First-principles data

At the two-component LDA, unrelaxed level, antiperovskite Co3SnC (space group Pm-3m) (vacancy: C) shows a positron lifetime with C missing of 113 ps.